Calculated properties

formula & symmetry & observed & method & remark & E$_{f}$ [eV per atom] \\
\hline
Ta$_{3}$TiC$_{4}$ & Pm-3m & - & LDA & doubtful: it includes the strain energy of another functional's geometry & -0.8 \\
Zn7BeSe7Te & P3m1 & - & r2SCAN & - & -0.8 \\
Ni$_{7}$Zn & Fm-3m & - & MACE-MPA-0 (machine-learned potential) & - & -0.1 \\
Ruddlesden–Popper K3Cd2F7 & I4/mmm & - & LAK & doubtful: it includes the strain energy of another functional's geometry & -2.9 \\
PbWSSe$_{3}$ & Pm & - & HSE06 & doubtful: it includes the strain energy of another functional's geometry & -0.2 \\
RaAg$_{2}$SiSe$_{4}$ & I222 & - & SCAN & doubtful: it includes the strain energy of another functional's geometry & -0.9 \\
Hg$_{2}$ZnTe$_{3}$ & I4/mmm & - & OFR2 & doubtful: it includes the strain energy of another functional's geometry & -0.1 \\
MgPtGa & I4mm & - & RPA@r2SCAN & doubtful: it includes the strain energy of another functional's geometry & -0.6 \\
Pr$_{2}$ZnSi & P4/mmm & - & PBEsol & - & -0.4 \\
AgCu3Al6 & P3m1 & - & PBEsol & - & -0.1 \\
Hf$_{2}$N$_{2}$Se & Immm & - & optB86b-vdW & - & -1.8 \\
Hf$_{5}$VC$_{6}$ & C2/m & - & PBEsol & - & -0.9 \\
arsenic monosulfide (AsS) & P6$_{3}$/mmc & AsS (realgar (β)): formation enthalpy = -30.9 kJ/mol (298 K) & PBEsol+D3 & doubtful: it includes the strain energy of another functional's geometry & 0.1 \\
HfSiC$_{2}$ & P-4m2 & - & r2SCAN & - & -0.1 \\
Mo4Cu3 & Fmmm & - & r2SCAN+SOC & doubtful: it includes the strain energy of another functional's geometry & 0.2 \\
SnReSe$_{4}$ & P2/m & - & r2SCAN+rVV10 & doubtful: it includes the strain energy of another functional's geometry & -0.2 \\
Bi$_{2}$Ge$_{2}$O$_{7}$ & Fd-3m & - & TM & - & -1.6 \\
CoIr$_{2}$In$_{3}$ & P-3m1 & - & PET-OMat-S (machine-learned potential) & - & 0.0 \\
monoclinic CsI$_5$Zn$_2$ & #5 & - & SevenNet-l3i5 (machine-learned potential) & - & -1.0 \\
KrF$_{3}$ & P2$_{1}$/c & - & r2SCAN+D3(BJ) & - & 0.0 \\
Ba3Pd2Cd2 & Immm & - & PET-OMat-S (machine-learned potential) & - & -0.4 \\
La4NiO8 & Cmmm & - & HSE06 & - & -2.9 \\
MgTaPt$_{6}$ & P4/mmm & - & PBEsol & - & -0.7 \\
Rb$_{2}$SiH$_{6}$ & Fm-3m & - & r2SCAN & - & -0.3 \\
CaS$_{2}$C$_{2}$O$_{6}$F$_{6}$ & R-3 & - & r2SCAN+D3(BJ) & doubtful: it includes the strain energy of another functional's geometry & -1.8 \\
Rb$_{2}$MnBr$_{4}$ & I4/mmm & - & PBEsol & not the ground state & -1.4 \\
CsClF & I4/mmm & - & PBEsol & - & -1.9 \\
ZnInAsTe & R3m & - & RPA@r2SCAN & - & -0.4 \\
Ba$_{2}$MgSe$_{2}$F$_{2}$ & P-4m2 & - & MS0 & - & -2.7 \\
CoRh$_{3}$As$_{4}$P$_{4}$ & P1 & - & r2SCAN & - & -0.6 \\
MgCdCl2 & C2/m & - & vdW-DF-C09 & - & -1.5 \\
Rb$_{3}$KNa$_{2}$Li$_{2}$Te$_{4}$ & Fmm2 & - & SCAN & doubtful: it includes the strain energy of another functional's geometry & -1.2 \\